DFT results

Q: What does HSE06 + Boltzmann transport with a constant relaxation time give for Na$_2$PdH$_2$ (I4/mmm, tetragonal) (r2SCAN-relaxed structure) (remark: the same calculation in r2SCAN missed its lab check on Hall coefficients for a constant mean free path; so anisotropic that a polycrystal's value can lie far from the mean)?
A: The ordinary low-field Hall coefficient R$_H$ for B ∥ a at 295 K (negative for electrons) is -157 ×10⁻¹⁰ m³/C, the initial slope dρ_H/dB of the ordinary Hall resistivity at 295 K for B ∥ c (negative if electron-like) is -7.24 ×10⁻¹⁰ m³/C and the direction-averaged ordinary low-field Hall coefficient R$_H$ at 295 K (negative for electrons) is -107 ×10⁻¹⁰ m³/C.

Task: estimate the r2SCAN + Boltzmann transport with a constant relaxation time result for HfPtAl (P-62c, hexagonal) (r2SCAN-relaxed structure) (remark: this method missed its lab check on Hall coefficients for a constant mean free path; so anisotropic that a polycrystal's value can lie far from the mean).
Answer: ordinary low-field Hall coefficient R$_H$ for B ∥ a at 295 K (negative for electrons) 2.66 ×10⁻¹⁰ m³/C, initial slope dρ_H/dB of the ordinary Hall resistivity at 295 K for B ∥ c (negative if electron-like) 62.8 ×10⁻¹⁰ m³/C and direction-averaged ordinary low-field Hall coefficient R$_H$ at 295 K (negative for electrons) 22.7 ×10⁻¹⁰ m³/C

Task: estimate the r2SCAN + Boltzmann transport with a constant mean free path result for CaPdPb (Pnma) (r2SCAN structure, axes b < a < c) (remark: this method missed its lab check; the bands' parts of the mean Hall coefficient nearly cancel, so unequal scattering could change even its sign).
Answer: ordinary low-field Hall coefficient R$_H$ for B ∥ a at 295 K (negative for electrons) 0.162 ×10⁻¹⁰ m³/C, initial slope dρ_H/dB of the ordinary Hall resistivity for B ∥ b at 295 K (negative if electron-like) -2.28 ×10⁻¹⁰ m³/C, initial slope dρ_H/dB of the ordinary Hall resistivity at 295 K for B ∥ c (negative if electron-like) -4.08 ×10⁻¹⁰ m³/C and direction-averaged ordinary low-field Hall coefficient R$_H$ at 295 K (negative for electrons) -2.06 ×10⁻¹⁰ m³/C

Task: estimate the HSE06 + Boltzmann transport with a constant relaxation time result for Ta$_6$Zn$_7$ (R-3m, rhombohedral) (r2SCAN-relaxed structure) (remark: the same calculation in r2SCAN missed its lab check on Hall coefficients for a constant mean free path).
Answer: ordinary low-field Hall coefficient R$_H$ for B ∥ a at 295 K (negative for electrons) 8.48 ×10⁻¹⁰ m³/C, initial slope dρ_H/dB of the ordinary Hall resistivity at 295 K for B ∥ c (negative if electron-like) -16.1 ×10⁻¹⁰ m³/C and direction-averaged ordinary low-field Hall coefficient R$_H$ at 295 K (negative for electrons) 0.274 ×10⁻¹⁰ m³/C